Simulation summary

1. elementary step cyclo[CCH(O)CH2CH2CCHCH2CH2]* + O* -> cyclo[CCCH2CH2CCH(O)CH2CH2]* + OH* on the Ir(100) surface: rev-vdW-DF2 d(C–H) at the transition state for the bond being cleaved 1.29 Å, d_TS(H-O), forming bond 1.32 Å, modulus of the imaginary harmonic frequency of the transition structure on a rigid slab 1317 cm⁻¹, net charge on the adsorbate at the saddle point (Bader partitioning) -1.39 e, E_ZPE(TS) − E_ZPE(IS) -0.09 eV